Computed values

Within r²SCAN, a Ga atom (bonded to 4 O; 3.66 Å from the defect) at an O vacancy with one H 2.2 Å away (charge -1; as H on metal; the missing O was bonded to 3 Ga; the metals nearest to the vacant site are Ga at 1.6 Å, Ga at 1.6 Å, Ga at 2.5 Å, Ga at 3.2 Å and Ga at 3.3 Å) in amorphous In-Ga-Zn oxide (In:Ga:Zn = 1:3:2) (remark: not checked against measurements; a learned potential made the glass; metals trap two of the electrons, and in HSE06 such forms are almost never as stable as charge +1; without the cell's charged background, about 0.2 eV higher per unit of positive charge; with the core hole its sign may differ) is found to have a Ga 1s binding energy shift in the initial-state approximation, relative to the Ga mean in the pristine film of -0.32 eV and a ΔEB(Ga 1s, initial state) with respect to the same site in the defect-free cell of -0.22 eV.

Within HSE06, an indium–indium defect pair (In_Sn–In_Sn) in rutile stannic oxide [#136] (charge -1, spin 1/2, about Cs symmetry) is found to have a summed spin population Σρ(In) of -0.01 electrons, a summed spin population Σρ(O) of 1.02 electrons and a summed spin population Σρ(Sn) of -0.01 electrons.

Within PBEsol, random substitution of ruthenium by tantalum in ruthenium metal [#194] (6.2 per 100 lattice sites) is found to have a DOS at EF of 0.79 states/(eV atom).

the first transition state in the aqueous cleavage of the Si-P bond of Si(OH)3-PH2 (a cluster model of phosphorus-doped silicon) by HF2⁻ (3 further explicit waters, etchant at 1 mol/L, associative path; at this point: Si-F forms) was studied in ωB97M-V/SMD//B3LYP-D4, where its Wiberg bond order between the central Si and the leaving P equals 0.90, its intrinsic atomic orbital (IAO) charge on the Si center equals 1.62 e, its partial charge on the leaving phosphorus from intrinsic atomic orbital analysis equals -0.19 e and its Wiberg bond order of the Si–F bond being formed equals 0.20.

Within HSE06-D3(BJ)//r2SCAN+rVV10, the ligand transfer F* + SiCl4 → Cl* + SiFCl3, which hands Cl to a top Zn atom (originally bonded to 5 F) on ZnF2(110) (1.65 nm² cell) (remark: not checked against measurements) is found to have an E(most strongly bound state found) − E(separated reactants) of -1.58 eV and a reaction energy from the deepest bound state found to the separated products of 0.85 eV.

the O-decorated •Ge≡Ge_3 center in the near-interface region of a GeO2/Ge(001) stack (1.4 Å into the Ge from interface 2) was studied in r²SCAN (remark: one site in one model; shallow levels aren't counted; a lower structure may be missing; the passivant also bonds to other atoms), where its stable defect charge state q from VBM to CBM of Ge equals -1 e.

Within LAK on r2SCAN geometries, an O atom (bonded to 2 In and 1 Ga; 2.60 Å from the defect) at interstitial H (charge -1; as a hydroxyl; nearest metals Ga at 2.4 Å, Ga at 2.5 Å, In at 2.5 Å, Ga at 3.3 Å and Ga at 3.5 Å) in amorphous InGaZnO_x (In/Ga/Zn molar ratio 1/4/1) (remark: such values missed their lab check; a learned potential made the glass; the structure isn't a minimum in HSE06; metals trap two of the electrons, and in HSE06 such forms are almost never as stable as charge +1; includes a lasting rearrangement of the glass) is found to have a ¹⁷O NMR quadrupolar coupling parameter C_Q of 4.97 MHz.

A boron–yttrium defect pair (B_Al–Y_Al) in wurtzite aluminum nitride [#186] (charge +1, spin 1/2, about Cs symmetry) was studied in r2SCAN on HSE06 geometries, where its summed spin population Σρ(Al) equals 0.00 electrons, its summed spin population Σρ(B) equals 0.00 electrons, its summed spin population Σρ(N) equals 1.00 electrons and its summed spin population Σρ(Y) equals 0.00 electrons.

Within r²SCAN, an O atom (bonded to 1 In, 1 Ga and 2 Zn; to 1 Ga and 2 Zn without the defect; 3.26 Å from the defect) at interstitial H (charge +1; as a hydroxyl; nearest metals Zn at 2.4 Å, Zn at 2.4 Å, Zn at 2.7 Å, In at 2.8 Å and Ga at 2.9 Å) in low-density amorphous InGaZnO4 (5.24 g/cm³) (remark: such values missed their lab check; a learned potential made the glass; includes a lasting rearrangement of the glass) is found to have a ¹⁷O NMR quadrupolar coupling parameter C_Q of 1.62 MHz and a η (EFG) of 0.40.

Within r²SCAN, an O atom (bonded to 3 Ga; 3.41 Å from the defect) at an O vacancy (charge +2; the missing O was bonded to 1 In and 2 Ga; nearest metals Ga at 2.1 Å, Ga at 2.4 Å, In at 2.5 Å, Ga at 3.6 Å and Ga at 3.6 Å) in amorphous indium-gallium oxide (1:5 In:Ga) (remark: such values missed their lab check; a learned potential made the glass; includes a lasting rearrangement of the glass) is found to have a ¹⁷O NMR quadrupolar coupling parameter C_Q of 5.52 MHz and a η (EFG) of 0.29.

an adlayer of atomic H on Al-terminated Ni2Al3(10-11) (1.21 nm² cell) was studied in rev-vdW-DF2 (remark: not checked against measurements), where its E_form per adsorbate (mean, 0.8 nm⁻², H2(g) reference) equals -0.43 eV, its E_form per adsorbate (mean, 4.1 nm⁻², H2(g) reference) equals -0.33 eV, its E_form per adsorbate (mean, 10.8 nm⁻², H2(g) reference) equals -0.19 eV and its E_form per adsorbate (mean, 12.4 nm⁻², H2(g) reference) equals -0.18 eV.

Within r²SCAN, an O atom (bonded to 2 Ga and 1 Zn; 3.93 Å from the defect) at interstitial H (charge +1; as a hydroxyl; nearest metals Zn at 2.4 Å, Zn at 2.5 Å, Zn at 2.5 Å, Ga at 3.0 Å and Zn at 3.0 Å) in amorphous gallium-zinc oxide (1:1 Ga:Zn) (remark: such values missed their lab check; a learned potential made the glass) is found to have a ¹⁷O NMR quadrupolar coupling parameter C_Q of 5.27 MHz and a η (EFG) of 0.10.